DFT results

crystal & space group & case & theory & migration barrier for Mg by vacancies along the easiest path [eV] \\
\hline
Mg3VO4 & Pm-3m & ion: Mg, by: vacancy, directions: 1 & r²SCAN+U (on a learned potential's structures, which DFT didn't relax again where its forces were small, with any size correction from that potential's own relaxations) & 1.76 \\